HSE06 run on F on N's site with added H near the interface of SiO2 on the polar faces of GaN, Ga-face GaN(0001)/SiO2, interface no. 1, 3.2 Å on the GaN side (remark: one site in one model; not checked against measurements) finished: ΔE(passivation) with H2 molecules as the source or sink of atoms, for εF at midgap in GaN (negative values exothermic) = 0.66 eV
r2SCAN run on substitutional In on the Si sublattice with added H, close to the interface of SiO2 on Si(001) (model 3), 3.4 Å on the silicon side of interface no. 1 (remark: one site in one model; not checked against measurements) finished: energy of the passivation reaction with respect to free H2 molecules, for a Fermi level at the center of the Si bandgap (negative values exothermic) = 0.27 eV
HSE06 run on N DB (two Si backbonds) + H near the Si3N4/Si(001) interface, 0.6 Å on the silicon side of interface no. 1 (remark: one site in one model; a lower structure may be missing; this method missed its lab check) finished: energy of the passivation reaction with respect to free H2 molecules, for a Fermi level at the center of the Si bandgap (negative values exothermic) = -1.54 eV
HISS run on (V_O + H) complex near the SiO2/4H-SiC interface, polar faces, depth 2.6 Å in a-SiO2 from interface 1, on Si-face 4H-SiC (0001) (remark: one site in one model; the passivant doesn't stay bonded at the defect; not checked against measurements) finished: energy of the passivation reaction with atoms taken from or returned to H2 molecules, for a Fermi level in the middle of the 4H-SiC band gap (negative when exothermic) = -0.18 eV
r2SCAN run on O-vacancy–H complex near the interface of HfO2 on SiO2 on Si(001) (model 2), 1.0 Å into amorphous SiO2 from interface 1, the upper Si(001) face against SiO2 (remark: one site in one model; not checked against measurements) finished: energy of the passivation reaction with respect to free H2 molecules, for a Fermi level at the center of the Si bandgap (negative values exothermic) = 0.04 eV